formula	system	theory	remark	result
amorphous Al2O3 surface at a coverage of 7.2 OH per nm²	Cl atom (in C2H6ClSi; bonded to Si) of reacted SiMe2Cl2 (split into C2H6ClSi (on O) and Cl (with no bond to the surface)), adsorbed at an areal density of 0.90/nm²	PBEsol ΔSCF on r²SCAN+rVV10 geometries	not checked against measurements; one small patch, and a learned potential made the glass; the surface is metastable, as it has a lower form; other products may be lower	core-level Cl 2p3/2 binding-energy shift (relative to Cl bonded to Si in gaseous SiMe2Cl2) -0.93 eV
bare Rh(111) slab	Cl atom (in ClMoO2; bonded to Mo) of the adsorbed product of the step MoO2Cl2 → MoO2Cl* + Cl*, adsorbed at an areal density of 1.01/nm²	r²SCAN ΔSCF on r²SCAN+rVV10 geometries	not checked against measurements; the product may have lower forms	Cl 2p3/2 CLS vs. Mo-bonded Cl in gas-phase MoO2Cl2 (WF of the adsorbate-free surface added) -3.00 eV; Cl 2p3/2 XPS shift due to initial-state effects, relative to Mo-bound Cl in MoO2Cl2 vapor, after adding the work function of the surface without adsorbate -0.70 eV; final-state effect on the Cl 2p3/2 core-electron binding energy shift from Cl bonded to Mo in gaseous MoO2Cl2, with energy scales aligned by adding the adsorbate-free surface's work function -2.30 eV
β-Si3N4(0001) with 6.0 NH2 and 6.0 NH per nm²	Cl atom (in ClH7HfN3Si; bonded to Si; accepting an H bond from N) of the adsorbed product of the step Hf-N-H* + SiH2Cl2 → Hf-N-SiH2Cl* + HCl (earlier: HfCl4 binds at N-H and loses Cl as HCl, then NH3 replaces the grafted group's Cl with NH2, releasing HCl (three times)), coverage 0.67 per nm²	PBEsol ΔSCF on r²SCAN+rVV10 geometries	not checked against measurements; the product may have lower forms	ΔEB(Cl 2p3/2) relative to Si-bonded Cl in SiH2Cl2 gas -5.39 eV
CoSi2(111) (bare, Si-Co-Si termination)	Cl atom (bonded to Mo, and to Si of the surface) of intact adsorbed MoO2Cl2, adsorbed at an areal density of 0.91/nm²	r²SCAN ΔSCF on r²SCAN+rVV10 geometries	not checked against measurements; partly dissociated, with a bond stretched by over 18%	Cl 2p3/2 CLS vs. Mo-bonded Cl in gas-phase MoO2Cl2 (WF of the adsorbate-free surface added) -2.86 eV; Cl 2p3/2 XPS shift due to initial-state effects, relative to Mo-bound Cl in MoO2Cl2 vapor, after adding the work function of the surface without adsorbate -0.32 eV; final-state effect on the Cl 2p3/2 core-electron binding energy shift from Cl bonded to Mo in gaseous MoO2Cl2, with energy scales aligned by adding the adsorbate-free surface's work function -2.54 eV